DFT results

We ran r2SCAN+SOC on Ir2Rh4Al3Cd3 (Pmmm) and found that its density of electronic states g(E) within roughly 0.4 eV on either side of the Fermi level is 0.374 states/eV per atom.
When Ba4ZnAg2Al (Pmm2) (Pmm2 order with 50% unlike pairs) is calculated with DFT (PBEsol), the density of electronic states g(E) within roughly 0.4 eV on either side of the Fermi level is 0.922 states/eV per atom.
We ran DFT (PBEsol) on Ni9ZnSn2 (P4/mmm) and found that its density of electronic states g(E) within roughly 0.4 eV on either side of the Fermi level is 1.056 states/eV per atom, its DOS spin polarization near EF is -19.96 %, its modulus of rigidity (Hill average) is 81.52 GPa, its aggregate Young's modulus Y (VRH) is 214.3 GPa, its elastic modulus C11 is 266.3 GPa and its elastic modulus C12 is 152.7 GPa.
When CaNbO2 (R-3m) is calculated with DFT (PBEsol), the density of electronic states g(E) within roughly 0.4 eV on either side of the Fermi level is 0.290 states/eV per atom and the highest phonon frequency at q = 0 for the cell used in the calculation is 509.7 1/cm.
We ran r2SCAN+SOC on Au8In2SnPbSb4 (Cmmm) and found that its density of electronic states g(E) within roughly 0.4 eV on either side of the Fermi level is 0.412 states/eV per atom.
We ran DFT (PBEsol) on Mn4GaAl3 (Pmmm) (spins alternating (010) planes) and found that its density of electronic states g(E) within roughly 0.4 eV on either side of the Fermi level is 0.834 states/eV per atom, its highest spin magnetic moment among all atomic sites is 2.538 Bohr magnetons and its energy relative to the FM-initialized state is 109.9 meV per Mn atom.
We ran SCAN on Mg5Zn (Pmma) and found that its density of electronic states g(E) within roughly 0.4 eV on either side of the Fermi level is 0.350 states/eV per atom.
We ran HSE06 hybrid DFT on ordered Hf0.5Ti0.5Cr2 (Pmma) (-4.5% uniaxial strain along [100]) and found that its density of electronic states g(E) within roughly 0.4 eV on either side of the Fermi level is 0.445 states/eV per atom, its ΔE vs. the undeformed cell is 18.28 meV/atom and its tension-positive uniaxial stress is -8.841 GPa.
When CaTi2O4 (Cmcm) (+1.5% shear strain between [100] and [001]) is calculated with r2SCAN meta-GGA, the density of electronic states g(E) within roughly 0.4 eV on either side of the Fermi level is 0.425 states/eV per atom, the ΔE vs. the undeformed cell is 0.773 meV/atom and the shear stress σs is 1.517 GPa.
When Hf2TiV2Se10 (P-3m1) is calculated with rVV10, the density of electronic states g(E) within roughly 0.4 eV on either side of the Fermi level is 0.492 states/eV per atom, the DOS spin polarization near EF is 55.99 %, the highest spin magnetic moment among all atomic sites is 1.292 Bohr magnetons, the MCA energy (positive for easy-axis anisotropy) is -0.072 meV/atom, the MAE density (easy axis if positive) is -0.493 MJ/m³ and the orbital magnetic moment μL of the most magnetic species is -0.024 Bohr magnetons.
When InPd4BiSb2 (Cm) (Imm2 order) is calculated with HSE06 hybrid DFT, the density of electronic states g(E) within roughly 0.4 eV on either side of the Fermi level is 0.348 states/eV per atom.
We ran DFT (PBEsol) on AgAu2Al3In (Amm2) and found that its density of electronic states g(E) within roughly 0.4 eV on either side of the Fermi level is 0.379 states/eV per atom.
We ran OFR2 on Ni2Cu7Sn3 (P3m1) and found that its density of electronic states g(E) within roughly 0.4 eV on either side of the Fermi level is 0.324 states/eV per atom.
When ZrNbNi2Ge2 (Pmn21) is calculated with r2SCAN meta-GGA, the density of electronic states g(E) within roughly 0.4 eV on either side of the Fermi level is 0.532 states/eV per atom.
We ran HSE03 on Ni4Cu5Sn3 (P3m1) and found that its density of electronic states g(E) within roughly 0.4 eV on either side of the Fermi level is 0.338 states/eV per atom.
We ran r2SCAN meta-GGA on Ta2Nb4As3Bi3 (Cm) and found that its density of electronic states g(E) within roughly 0.4 eV on either side of the Fermi level is 0.407 states/eV per atom.
We ran rev-vdW-DF2 on Ta2WVTe8 (P3m1) (+1.6% biaxial strain in the (0001) plane) (remark: doubtful) and found that its density of electronic states g(E) within roughly 0.4 eV on either side of the Fermi level is 0.550 states/eV per atom and its ΔE vs. the undeformed cell is 5.056 meV/atom.
We ran r2SCAN+rVV10 on NTe (Cmcm) (started as Cmcm) and found that its density of electronic states g(E) within roughly 0.4 eV on either side of the Fermi level is 0.213 states/eV per atom, its modulus of rigidity (Hill average) is 21.31 GPa, its aggregate Young's modulus Y (VRH) is 54.41 GPa and its Hill-averaged Poisson ratio is 0.276.
When VMo3S7Se (Cm) (-3% uniaxial strain along [001]) is calculated with r2SCAN meta-GGA, the density of electronic states g(E) within roughly 0.4 eV on either side of the Fermi level is 0.302 states/eV per atom.
We ran r2SCAN+SOC on ordered Mg0.5Zn0.5Pd (Fm-3m) (remark: doubtful: the k-mesh, or the interpolation on it, may be too coarse) and found that its density of electronic states g(E) within roughly 0.4 eV on either side of the Fermi level is 0.326 states/eV per atom.
When ZrV2Se4Te2 (P3m1) (spins alternating (10-10) planes) is calculated with rev-vdW-DF2, the density of electronic states g(E) within roughly 0.4 eV on either side of the Fermi level is 0.734 states/eV per atom, the highest spin magnetic moment among all atomic sites is 1.032 Bohr magnetons and the total energy referenced to the ferromagnetically initialised calculation is 38.98 meV per V atom.
We ran PBEsol+U on La6GdSe8 (Fm-3m) (remark: doubtful) and found that its density of electronic states g(E) within roughly 0.4 eV on either side of the Fermi level is 0.493 states/eV per atom.
When USb2 (P4/nmm) is calculated with PBEsol+SOC, the density of electronic states g(E) within roughly 0.4 eV on either side of the Fermi level is 1.642 states/eV per atom, the highest spin magnetic moment among all atomic sites is 1.410 Bohr magnetons and the magnitude of the largest atomic orbital magnetic moment is 2.439 Bohr magnetons. When it is measured, the ordered moment is 1.9 μB (ZrSiS type, for U).
When Ba2MnSe4 (Fmmm) is calculated with r2SCAN meta-GGA (remark: not the ground state), the density of electronic states g(E) within roughly 0.4 eV on either side of the Fermi level is 0.686 states/eV per atom and the highest spin magnetic moment among all atomic sites is 3.471 Bohr magnetons.